DFT results

Compound	Case	Functional	Remark	Ground-state QTAIM charge of Ir [e]	net Bader charge of the core-ionized iridium atom, core-hole charge included [e]
p(2×2)-O/Ir(111) (0.25 ML, fcc hollow)	surface Ir atom (bonded to O and 9 Ir, and to C and Co of the adsorbate; 1.2 Å below the adsorbate-free surface's top heavy atom) beside intact adsorbed Co(CO)3(NO), adsorption density 0.98 nm⁻²	r²SCAN on r²SCAN+rVV10 geometries	partly dissociated, with a bond stretched by over 18%; at best metastable, as a reacted form is lower	0.20	0.04